DFT results

At the MACE-MPA-0 (machine-learned potential) level, BaSrCrNbO6 (F-43m) (remark: not the ground state; doubtful: the cell and its end members may not have kept one structure) shows an enthalpy of mixing ΔH_mix from the Fm-3m end members Ba2CrNbO6 and Sr2CrNbO6 of 4.860 meV per atom.